Task: estimate the HSE06 on r2SCAN geometries result for a Ga atom (bonded to 5 O at 1.83 to 2.15 Å) in Ga-Zn-O in the amorphous phase (Ga:Zn at. ratio 5:1) (quenched, defect-free, sample ID 1) (remark: such values missed their lab check; a learned potential made the glass).
Answer: gallium-71 quadrupolar coupling C_Q -20.0 MHz

Task: estimate the r2SCAN+rVV10 result for HfCp2Me2 adsorbed on Co(0001), with a full layer of H in fcc hollows (molecular adsorption, coverage 1.19 nm⁻²).
Answer: minimum nonbonded H(ads)···Co(surf) distance 2.94 angstrom

Q: What does transition-state theory on r2SCAN+rVV10 give for tetrakis(dimethylamido)hafnium adsorbed on a full inhibitor layer of 1,3-dimethylimidazol-2-ylidene (bound by IMe → C5H7N2* + ½ H2; 3.8 per nm²), less one molecule per cell, on bare (0001) face of ruthenium (1.57 nm² supercell) (remark: not checked against measurements; with estimated vibrations)?
A: The activation energy for molecular desorption from the Arrhenius equation at 250 °C is 0.97 eV, the lg(A/s⁻¹) for desorption of the undissociated molecule, T = 250 °C is 19.1, the log10 of the first-order rate constant for molecular desorption in s⁻¹ at 150 °C is 7.6, the log10 of the first-order rate constant for molecular desorption in s⁻¹ at 250 °C is 9.8 and the log10 of the first-order rate constant for molecular desorption in s⁻¹ at 350 °C is 11.3.

Q: What does DFT (PBEsol) give for the band of the scissor of SiH2 bonded to two Si (2 modes per cell) at the reacting site before the step H* + H* → H2(g) (with both atoms from the first of two neighbouring top atoms that aren't dimerised (SiH-H and SiH-H); each site atom also has an outer H) on H/Si(001)-(2×1) (cell area 2.4 nm²) (remark: not checked against measurements; rough, from few k-points)?
A: The in-plane infrared intensity Ix + Iy per cell is 21 km/mol.

Task: estimate the PBEsol ΔSCF on r2SCAN+rVV10 geometries result for a C atom (bonded to H and 2 C; one of 3 alike) of intact adsorbed pyridine on a-HfO2 (6.7 F/nm²) (adsorption density 0.84 nm⁻²) (remark: its lab check passed, but had no case like this; one small patch, and a learned potential made the glass; the surface is metastable, as it has a lower form).
Answer: C 1s XPS binding energy referred to the vacuum level of the surface before adsorption and calibrated to a single measured peak 290.91 eV

Q: What does PBE0-D3(BJ)/SMD//B3LYP-D4 give for Si–O bond cleavage in SiF3-OSiH3 (a cluster model of SiO2) by OH⁻ in aqueous solution (3 added explicit waters, c(etchant) = 1 mol/L, along the associative path) (remark: this method missed its lab check)?
A: The ΔG(TS4) vs. separated reactants (Si–O cleavage, 25 °C) is -16.7 kJ/mol and the free energy of the product complex with respect to the isolated reactants at 25 °C is -60.7 kJ/mol.

Q: What does HSE06 + Boltzmann transport with a constant relaxation time give for Sc3RuC4 (#12) (relaxed using the r2SCAN functional, b the shortest axis and a the longest) (remark: the same calculation in r2SCAN missed its lab check on Hall coefficients for a constant mean free path; the mean Hall coefficient's sign depends on the scattering that is assumed; so anisotropic that a polycrystal's value can lie far from the mean)?
A: The directional mean of the ordinary Hall coefficient for ωcτ ≪ 1 at 295 K (RH < 0 for electrons) is 6.45 ×10⁻¹⁰ m³/C.

Q: What does PBEsol + Landauer transport give for O-decorated Σ3 (112)[1-10] coherent twin boundary of bcc Mo (interstitial impurity, 2.74 impurity atoms per nm²) (remark: the same calculation in r2SCAN missed its lab check on pure metals' clean boundaries; may not be converged)?
A: The segregation-induced change in GB specific resistance is 0.166 fΩ m², the specific resistance is 0.815 fΩ m², the average reflection probability R is 50.2 % and the area-normalized Landauer conductance is 0.6164 ×10¹⁵ S/m².

Task: estimate the harmonic transition-state theory on optB88-vdW//rev-vdW-DF2 result for the reaction BCl* + H* → HCl* + B* on Rh(211) (remark: the same calculation in rev-vdW-DF2 missed its lab check on barriers; freeing the products takes more than this barrier; probably too high; only an estimate, as no saddle converged; a reactant or product has no intact minimum).
Answer: log10 k_fwd (s⁻¹ per site, unit coverages) at 200 °C 1.6, log10 k_fwd (s⁻¹ per site, unit coverages) at 300 °C 3.9 and log10 k_fwd (s⁻¹ per site, unit coverages) at 400 °C 5.5

Q: What does transition-state theory on r2SCAN+rVV10 give for tetrakis(dimethylamido)hafnium adsorbed on a-Si3N4 with an areal density of 4.3 per nm² for NH2 and 4.3 per nm² for NH (surface cell area 1.16 nm², p = 10 Pa) (remark: not checked against measurements; one patch of a glass that a learned potential made; the adsorbed molecule has a nearly broken bond; the slab has a lower form)?
A: The log10 θeq of the intact molecule at 250 °C, neglecting reactions is -8.9.

Q: What does ωB97M-V/C-PCM//B3LYP-D4 with no outer waters and a literature proton hydration energy give for the aqueous half-reaction [Ni(OH)(H2O)5]²⁺ + e⁻ ⇌ [Ni(OH)(H2O)5]⁺ (remark: the same calculation in ωB97M-V/SMD missed its lab check; a ligand is largely a radical, so the oxidation state is only formal)?
A: The standard reduction potential vs. SHE is 2.49 V.

Task: estimate the scalar-relativistic PBE0 result for an isolated neutral Ni–Ta atom pair (lowest-energy electronic solution found, vs. two non-interacting atoms) (remark: not checked against measurements; lacks spin-orbit coupling, which matters here).
Answer: potential energy of interaction with the atoms 1 Å apart 132.1 eV, potential energy of interaction with the atoms 1.1 Å apart 78.14 eV, potential energy of interaction with the atoms 1.2 Å apart 45.86 eV, potential energy of interaction with the atoms 1.3 Å apart 26.39 eV, potential energy of interaction with the atoms 1.4 Å apart 14.69 eV and potential energy of interaction with the atoms 1.5 Å apart 7.708 eV

Task: estimate the PBE0-D3(BJ) result for the gas-phase reaction Hf(OMe)4 + H2O → Hf(OH)(OMe)3 + MeOH (remark: not checked against measurements; the saddle lies below the separated products; the reactants first form a complex; the barrier from the reactants' complex may be much higher).
Answer: single-step enthalpy barrier at 298 K from separated reactants -11.1 kJ/mol and activation entropy ΔS‡ at 298 K and 1 bar, elementary step, referenced to the isolated reactants -140 J/(mol K)

Q: What does DFT-LDA give for layered hexagonal (held flat) GaN with Y on 33.3% of the cation sites (clamped to the wurtzite phase's (0001) plane at 0% biaxial strain, one quasi-random Ga32Y16N48 cell) (remark: not checked against measurements)?
A: The energy relative to the wurtzite film is 322.5 meV per formula unit.

Q: What does rev-vdW-DF2 give for Ni(111): AlH2(N(CH3)3)* -> AlH(N(CH3)3)* + H*?
A: The stretched Al-H bond length in the TS geometry (bond breaking) is 2.04 angstrom, the rigid-slab imaginary frequency at the first-order saddle point, given as a positive number is 361 1/cm, the net QTAIM charge on the adsorbate in the transition state is 1.14 e and the ZPVE correction to the forward barrier height is -0.05 eV.

Q: What does HSE06 hybrid DFT give for W on Mo's site beside an adatom of H in free-standing monolayer 2H-MoS2 (remark: not checked against measurements)?
A: The binding energy Eb (neutral defects, > 0 is attractive) is 0.00 eV.